1. Ru substituting for Al at the coincidence interface of Al3Sc(111) with N-terminated wurtzite AlN(000-1), most stable site, one solute atom per 1.16 nm², matched at 4:13 surface cells, rotated by 13.9°, AlN strained by 3.2% and 3.2%: r2SCAN (remark: an idealized interface, with no sites tried inside the AlN) shortest Ru–Al interatomic distance involving the solute 2.43 Å, shortest Ru–Sc interatomic distance involving the solute 2.73 Å, Bader charge of the Ru solute -4.30 e, V_Vor(Ru solute) 14.0 Å^3
2. Ru-for-Ni substitution at the Σ7 (321)[-111] STGB of CsCl-type NiAl, most stable site, one solute atom per 0.92 nm²: r2SCAN shortest Ru–Al interatomic distance involving the solute 2.45 Å, shortest Ru–Ni interatomic distance involving the solute 2.77 Å, Bader charge of the Ru solute -2.51 e, V_Vor(Ru solute) 13.6 Å^3